Calculated properties

According to r²SCAN, ScP3O8F2 (P1) has a volume per atom of 14.0 Å3/atom. According to GGA-PBEsol, La$_2$ScMg (Fm-3m) has a magnetic moment of 0.00 μB/atom. At the GGA-PBEsol level, YRu$_2$Si$_2$ (I4/mmm) shows an e-ph-limited resistivity at 300 K, minimised over current direction of 10.78 uOhm cm, an electrical resistivity anisotropy ratio (max/min) of 1.76, a phonon contribution to the electrical resistivity at 77 K (Ziman formula) of 2.07 uOhm cm, a phonon-limited temperature coefficient of resistivity α (300 K) of 0.38 % per K, a Drude scattering time τ at 300 K of 14.5 fs and an unscreened plasma energy ħω_p calculated with the PBEsol functional of 4.72 eV. At the r²SCAN level, Zr$_2$InN (P6$_3$/mmc) shows a bulk elastic modulus of 143 GPa. At the r²SCAN+rVV10 level, Hg(IO$_3$)$_2$ (P2$_1$) shows a lowest Γ-point optical vibrational wavenumber of 12 cm-1 and a highest optical phonon frequency for q → 0 including the nonanalytic term of 819 cm-1. According to HSE06, RbBrF$_6$ (R-3m) has a computed minimum direct energy gap of 5.20 eV. At the linear response in PBEsol level, Zr$_2$Cu$_2$Ga (P4/mbm) shows a total EPC strength of 0.41. At the r²SCAN+rVV10 level, CsSnIBr2 (P4/mbm) (remark: without LO-TO splitting) shows an ω$_{max}$(Γ) of 149 cm-1. According to r²SCAN, Li2CaSiO4 (I-42m) has an ε$_∞$ of 2.90, a lowest Γ-point optical vibrational wavenumber of 193 cm-1 and a highest optical phonon frequency for q → 0 including the nonanalytic term of 1002 cm-1. According to r²SCAN+U fit to orders, mean field, Tl2NiMnO6 (R3) (transition: Curie) has a MFA Curie temperature from a fit to different magnetic orderings of 222 K. According to r²SCAN+rVV10, averaged at 300 K, TlReO4 (I41/a) has a mean hole effective mass m$_h$* of 1.46 m_e. According to r²SCAN, RbLiO (P4/nmm) has a formation energy per atom of -1.39 eV atom⁻¹. According to a learned potential, quasi-harmonic to first order, on a structure that the potential relaxed and DFT didn't, LuPdAs (Pnma) has a coefficient of linear thermal expansion parallel to c at 300 K (machine learning force field) of 11.3 ppm/K. According to DD-r²SCANH with spin-orbit coupling, Ba2Mg(BO3)2 (R-3m) has a computed band-gap energy of 8.33 eV. According to GGA-PBEsol, PbBiO$_2$F (P222$_1$) has a volume per atom of 19.0 Å3/atom. According to r²SCAN+U, Li2NiF4 (Pbam) (remark: the magnetic order is undecided) has a max. atomic moment of 1.75 μ_B, a magnetization of 0.00 T and a min(E$_{non}$-FM) − E$_{FM}$ of 0.0 meV per magnetic atom.